Calculated properties

r2SCAN+D3(BJ) gives a sheet of SbInSeTe2 (R3m) (2 layers) a cleavage energy of 0.36 J/m2.
r2SCAN+D3(BJ) predicts that an atomically thin sheet of Ti<sub>2</sub>TeSe<sub>6</sub> (#12) (thickness of 2 layers) has a cleavage energy of 0.38 J/m2.
HSE06+D3 predicts that an atomically thin sheet of Ga<sub>2</sub>InTe<sub>2</sub>Se (#8) (1-layer slab) has a cleavage energy of 0.18 J/m2.
LDA gives an atomically thin sheet of HfTe (#129) (thickness of 3 layers) a cleavage energy of 0.54 J/m2.